Formula; Case; Functional; Remark; Force opposing the fragment's departure at 104.8 fs [eV/Å]; Force opposing the fragment's departure at 133.3 fs [eV/Å]; Force opposing the fragment's departure at 167.43 fs [eV/Å]; Force opposing the fragment's departure at 204.72 fs [eV/Å]; Force opposing the fragment's departure at 255.43 fs [eV/Å]; Force opposing the fragment's departure at 309.36 fs [eV/Å]
aminated monoclinic HfO2(001), with 3.8 bridging NH2 and 3.8 bridging OH per nm², then modified (added HCl: 1.9 per nm²); recoil ejection of HfCl from the surface, HfCl (bridging ligands included) given a 25.11 eV kick normal to and out of the surface, 6 Hf-O and 1 Cl-Hf bonds to the surface, Hf lying 3.18 Å below the top atom, 1.06 nm² lateral cell, 0 K, one MD run, desorbing fragment = kicked atoms with retained ligands, minus any fragments that broke loose; r2SCAN molecular dynamics; may be off, as the trajectory didn't conserve energy well; 4.79; 2.26; 1.30; 3.77; -0.26; -1.38